{"compound": "gas-phase dissociation MoO2Cl(OEt) → MoO2(OEt) + Cl", "method": "B2GP-PLYP-D3(BJ)//ωB97X-D3(BJ)", "remark": "not checked against measurements", "bond cleavage energy at 0 K [eV]": 4.44}
{"compound": "gas-phase reaction MoBr2 → MoBr + Br", "method": "a collision-limit estimate on ωB97M-V//PBE0-D3(BJ)", "remark": "not checked against measurements", "upper bound on log10(k∞/s⁻¹) at 200 °C": -18.8, "upper bound on log10(k∞/s⁻¹) at 300 °C": -12.8, "upper bound on log10(k∞/s⁻¹) at 400 °C": -8.6}
{"compound": "gas-phase reaction YCl2(NMe2) → YCl2 + NMe2", "method": "ωB97M-V//PBE0-D3(BJ)", "remark": "not checked against measurements", "ΔH_diss(298 K) of the bond [kJ mol⁻¹]": 369.8, "ΔGr at 298 K and 1 bar [kJ mol⁻¹]": 317, "ΔGr at 500 K and 1 bar [kJ mol⁻¹]": 279, "ΔGr at 700 K and 1 bar [kJ mol⁻¹]": 241}
{"compound": "single gas-phase pair of neutral Zr and Cd atoms", "system": "lowest electronic state found, relative to the separate atoms", "method": "scalar-relativistic PBE0", "remark": "not checked against measurements", "pair interaction energy at an interatomic distance of 1.3 Å [eV]": 61.49, "pair interaction energy at an interatomic distance of 1.4 Å [eV]": 41.83, "pair interaction energy at an interatomic distance of 1.5 Å [eV]": 28.78, "pair interaction energy at an interatomic distance of 1.6 Å [eV]": 19.93, "pair interaction energy at an interatomic distance of 1.8 Å [eV]": 9.431, "pair interaction energy at an interatomic distance of 2 Å [eV]": 4.264}